* Rb2CdGeS4 (space group I-4), on the lattice of K2CdGeS4: PBEsol (remark: without LO-TO splitting) highest-frequency Γ mode without LO–TO splitting 393 cm-1